First-principles data

We ran HSE06 hybrid DFT on Cl₃Gd (space group Cmcm, orthorhombic) and found that its computed energy gap is 4.72 eV.
When BCrW (space group P6̄2m, hexagonal) is calculated with GGA-PBE, the computed energy gap is 0.00 eV.
We ran HSE06 hybrid DFT on AgAlF₆Mg (space group Imma, orthorhombic) and found that its computed energy gap is 4.95 eV.
We ran r2SCAN meta-GGA on CsFFe₂O₃ (space group P6₃22, hexagonal) and found that its computed energy gap is 2.44 eV.
We ran HSE06 hybrid DFT on Cl₆CuTe₂Zr (space group P1̄, triclinic) and found that its computed energy gap is 1.33 eV.
Measurements on MnO (Fm-3m) find a band gap of 3.6 eV (298 K). We ran r²SCAN+U on MnO (space group P6̄m2, hexagonal) and found that its computed energy gap is 2.09 eV.
We ran HSEsol on CaO₅Sr₄ (space group I4/m, tetragonal) and found that its computed energy gap is 4.77 eV.
When cubic Na₃SbSe₄ is calculated with GGA-PBE, the computed energy gap is 0.98 eV.
When RbCdInSb2 (space group I-4m2) is calculated with HSEsol, the computed energy gap is 0.00 eV.
We ran r²SCANh on CuGa₂LiO₄ (space group Pc, monoclinic) and found that its computed energy gap is 1.07 eV.
We ran HSE06 hybrid DFT on N₂O₂ThU (space group R3̄m, rhombohedral) and found that its computed energy gap is 3.58 eV.
We ran DD-r²SCANH with spin-orbit coupling on Rb3AgC4 (space group R-3m) and found that its computed energy gap is 5.57 eV.